- free-standing (111) slab of polar orthorhombic (Pca21) Hf$_{0.5}$Zr$_{0.5}$O$_2$ with 6 cation layers, polar axis c, Hf and Zr in alternate planes, 1×2 cell, with 2 × (OH⁻ added on the positive face and H⁺ added on the negative face), doped with 2 Y for Hf and 1 O vacancy per 91 Å² cell, dopants in the outermost cation layer at the polarization's negative face: LDA on r2SCAN+rVV10 geometries (remark: not checked against measurements; includes a lasting rearrangement of the host) solution energy (taking up bixbyite Y2O3 and giving off monoclinic HfO2) -0.716 eV per Y